hybrid DFT (HSE06) predicts that N on O's site next to Si on Al's site in rhombohedral LaAlO3 (space group R-3c) (in its lowest form at each charge) (remark: rough, as the host's stress is far from linear; the supercell may bias an open shell's anisotropy; it may have changed its form; not checked against measurements) has a transition level above the valence band top at +1% strain under uniaxial stress along [100] in the most favourable orientation (+4/+1) of 1.264 eV.